At the r2SCAN level, an N vacancy near the interface of Si3N4 on the polar faces of Al0.25Ga0.75N (5.3 Å into the amorphous Si3N4 from interface 2, the N face, (000-1), of Al0.25Ga0.75N against Si3N4, at a site bonded to 3 Si) (remark: one site in one model; a metastable level in HSE06; includes a wider rearrangement of the stack; not converged with the cell's size; the same calculation in HSE06 missed its lab check) shows a thermodynamic charge-state transition energy (+3/+2) from the valence band top of Al0.25Ga0.75N of 1.49 eV. At the DD-RSH-CAM level, an iridium-on-silicon substitution (IrSi) in zinc blende SiC (remark: a charge may not be stable) shows a lowest stable charge state of -1 e. According to a collision-limit estimate on ωB97M(2)//PBE0-D3(BJ), the gas-phase reaction SiH3(nPr) → SiH3 + nPr (remark: not checked against measurements) has an upper bound on log10(k∞/s⁻¹) at 200 °C of -20.7, an upper bound on log10(k∞/s⁻¹) at 300 °C of -13.8 and an upper bound on log10(k∞/s⁻¹) at 400 °C of -8.9. According to LAK with a full core hole on r2SCAN geometries, an O atom (neighbours Ga at 1.83 Å (which has 4 O), Ga at 1.83 Å (4 O), In at 2.08 Å (5 O)) in amorphous InGaZnO4 of low density (5.53 g/cm³) (defect-free, quenched sample 4, 1 eV broadening, energy scale calibrated to ZnO's measured peak) (remark: such values missed their lab check; a learned potential made the glass) has an onset energy of the oxygen K-edge NEXAFS spectrum at the 0.25 Mb level of 532.94 eV, an intensity-weighted mean energy of the O K-edge absorption (528–548 eV) of 538.59 eV, an energy position of peak 1 of 3 in the O K-edge X-ray absorption near-edge structure of 534.3 eV, a position of the 2nd of 3 oxygen K-edge absorption peaks of 535.6 eV and an energy of the 3rd of 3 absorption maxima at the oxygen K edge of 545.4 eV. According to r2SCAN, a zirconium-on-hafnium substitution neighboring a hydrogen interstitial (Zr_Hf–H_i) in monoclinic HfO2 (P21/c) (net spin 1 μB at charge 0 and 0 μB at charge -1, in a metastable form at charge 0) (remark: one charge is never the lowest (negative U)) has a generalized coordinate change ΔQ, charge states 0/-1 of 3.13 amu^½ Å and a largest shift in atomic position between the relaxed 0 and -1 charge states of 0.51 Å. At the harmonic transition-state theory on RPBE//rev-vdW-DF2 level, the reaction HCN* → CH* + N* on Al/Ni-terminated NiAl(110) shows a log10 of the forward rate constant in s⁻¹ at 200 °C of -0.8, a log10 of the forward rate constant in s⁻¹ at 300 °C of 1.6, a log10 of the forward rate constant in s⁻¹ at 400 °C of 3.3, a log10 of the reverse rate coefficient in s⁻¹ per surface site at 300 °C, for unit coverages of the reacting species of 1.1 and a base-10 logarithm of the reactive sticking coefficient at 300 °C of -12.0. According to PBEsol + dilute-defect thermodynamics with r2SCAN vibrations, an aluminum self-interstitial (Al_i) in intermetallic Mo3Al (Pm-3n) (Al-Mo dumbbell on Mo's site, oriented about ⟨011⟩) (remark: not checked against measurements) has a log10 ceq (per lattice site) at 400 °C, stoichiometric composition of -47.8, a log10 of the equilibrium defect concentration per lattice site at 400 °C with 0.2 at.% excess Al of -42.9 and a log10 of the equilibrium defect concentration per lattice site at 400 °C with 0.2 at.% excess Mo of -52.7. At the scalar-relativistic r2SCAN level, the sodium–rhenium neutral-atom pair in isolation (lowest electronic state found, spin-unrestricted) shows a S² expectation value at an internuclear distance of 2 Å of 6.13, a S² expectation value at an internuclear distance of 2.2 Å of 6.14, a S² expectation value at an internuclear distance of 2.4 Å of 6.17 and a S² expectation value at an internuclear distance of 2.6 Å of 6.22. At the r2SCAN level, the asymmetric 35.4° grain boundary (1 -4 1)/(-11 -4 5) (Σ27) in fcc Ir (remark: not checked against measurements) shows a γGB of 1.98 J/m². At the r2SCAN+rVV10 on rescaled r2SCAN geometries level, a neutral missing hafnium atom (VHf) in hafnium carbide (HfC) (Fm-3m) (reconstructed, with host C displaced off the lattice sites, removed Hf referred to the pure element) (remark: not checked against measurements) shows an energy of formation of 9.48 eV. According to r2SCAN+rVV10, wurtzite AlN with Si on an Al site and C on an N site, paired, at the 180° domain wall on (21-30) (an IDB* with a kink every 2½ cells, whose step moves those kinks, charge 0, defect at (0.333, 0.667, 0) and (-0.333, 0.333, 0) of the non-polar parent's cell, one defect per 82 Å² of wall) (remark: not checked against measurements) has a highest overall energy barrier for domain-wall motion past the defect in the easier direction of 1.446 eV, a ΔE_barrier for the DW to pass the defect, overall, harder direction of 1.515 eV and a domain-wall motion barrier without the defect, for the same wall area of 1.025 eV. At the PBEsol on HSE06 geometries level, interstitial Y in diamond cubic Si (Fd-3m) (charge +2, spin 1/2, about C3v symmetry, nucleus: Si with 4 Si at 2.31 to 2.35 Å, 4.86 Å from the atom with the most spin) (remark: the isotropic part lacks core polarization) shows a ²⁹Si Fermi contact term of -12.7 MHz and a ²⁹Si dipolar hyperfine coupling T (A∥ = a_iso + 2T) of -0.11 MHz. According to r2SCAN, an H atom (neighbours Zn at 1.75 Å (which has 4 O), Zn at 1.82 Å (3 O); nearest O at 2.33 and 2.44 Å) with the most spin in its sphere at interstitial H (charge 0; as H on metal; nearest metals Zn at 1.7 Å, Zn at 1.8 Å, In at 2.9 Å, In at 3.3 Å and In at 3.5 Å) in amorphous In-Ga-Zn oxide (In:Ga:Zn = 2:1:2) (remark: a learned potential made the glass; the structure isn't a minimum in HSE06; this form is never the stable one in HSE06) has a s-orbital spin population in the atom's PAW sphere of 0.193 electrons. At the r2SCAN+rVV10 level, a slab model of the orthorhombic Pca21 Hf0.5Zr0.5O2 (101) surface (free-standing, 8 cation layers) (polar axis c, Hf and Zr in alternate planes, 1×2 cell, with 1 × (OH⁻ added on the positive face and H⁺ added on the negative face) per 74 Å² cell) (remark: not checked against measurements) shows a polar displacement ratio u_mid/u_bulk (mid-film component along u_bulk) of 85 %, an in-plane polar displacement of cations relative to anions at the film centre (magnitude) of 0.199 Å and a cation off-centering with respect to the anion sublattice in the middle of the film, toward the positive face of 0.147 Å. At the scalar-relativistic r2SCAN level, the strontium–technetium neutral-atom pair in isolation (lowest electronic state found, the interaction energy over the bare nuclei's repulsion) (remark: not checked against measurements) shows a screening function at r = 0.3 Å of 0.127, a screening function at r = 0.35 Å of 0.0997, a screening function at r = 0.4 Å of 0.0809, a screening function at r = 0.45 Å of 0.0647, a screening function at r = 0.5 Å of 0.0513 and a screening function at r = 0.6 Å of 0.0341. According to ωB97M-V/SMD//B3LYP-D4, aqueous Si–O scission in a Si(OSiH3)2(OH)-OSiH3 cluster used to model SiO2 (H2O as the attacking species, H2PO4⁻ as the assisting anion) (3 further explicit waters, etchant at 1 mol/L, associative path) (remark: this method missed its lab check) has a gas-phase electronic energy component of the Gibbs free energy of activation at 25 °C of -51.8 kJ/mol, an implicit-solvent correction to the activation free energy at 25 °C of 39.8 kJ/mol, a zero-point correction to the Gibbs free energy barrier at 25 °C of 10.0 kJ/mol, a thermal enthalpy term ΔH‡_therm of the Gibbs energy of activation at 25 °C of -2.2 kJ/mol and a −TΔS‡ at 25 °C of 62.9 kJ/mol.